Simulation summary

At the r²SCAN level, BaOs2Si2 (I4/mmm, no. 139) shows an energy relative to competing phases of 77 meV/atom and a density of states at the Fermi level of 0.39 per eV per atom.

At the r2SCAN+rVV10 level, B4O5S (P-1) shows an energy relative to competing phases of 40 meV/atom.